According to DD-PBE0 on HSE06 geometries, the Sr_Al defect in wurtzite aluminum nitride (space group P63mc, #186) (charge +2, spin 3/2, about Cs symmetry, nucleus: N with 3 Al at 1.90 to 1.94 Å and 1 Sr at 2.30 Å, with the most spin, mean of 3 alike) (remark: the ground state is unsure) has a ¹⁴N isotropic hyperfine coupling constant of 7.79 MHz, a ¹⁴N anisotropic hyperfine constant b (A∥ = a + 2b) of 11.8 MHz, a ¹⁴N nuclear quadrupole coupling constant of 5.03 MHz and a local spin population from Voronoi analysis of 0.748 electrons.

At the DD-PBE0 on HSE06 geometries level, the Tc_Si defect in β-silicon nitride (charge 0, spin 1/2, about Cs symmetry, nucleus: N with 2 Si at 1.70 to 1.71 Å and 1 Tc at 1.90 Å, 1.9 Å from the atom with the most spin, mean of 2 alike) shows a ¹⁴N isotropic hyperfine coupling constant of 0.49 MHz, a ¹⁴N anisotropic hyperfine constant b (A∥ = a + 2b) of 5.14 MHz, a ¹⁴N nuclear quadrupole coupling constant of -1.52 MHz and a local spin population from Voronoi analysis of 0.091 electrons.

According to r2SCAN on HSE06 geometries, the Be_B–C_B center in h-boron nitride (at the measured lattice, charge -1, spin 1/2, about Cs symmetry, nucleus: N with 1 C at 1.40 Å and 2 B at 1.44 to 1.46 Å, 1.4 Å from the atom with the most spin) (remark: in a test radical the isotropic part was over 25% off the all-electron value) has a ¹⁴N isotropic hyperfine coupling constant of -5.66 MHz and a ¹⁴N anisotropic hyperfine constant b (A∥ = a + 2b) of 0.56 MHz.

At the r2SCAN on HSE06 geometries level, the Fe_Ga–Si_Ga center in α-gallium nitride (charge +1, spin 5/2, about C1 symmetry, nucleus: N with 3 Ga at 1.94 to 1.96 Å and 1 Fe at 1.96 Å, 1.96 Å from the atom with the most spin) (remark: in a test radical the isotropic part was over 25% off the all-electron value) shows a ¹⁴N isotropic hyperfine coupling constant of 6.50 MHz and a ¹⁴N anisotropic hyperfine constant b (A∥ = a + 2b) of 1.04 MHz.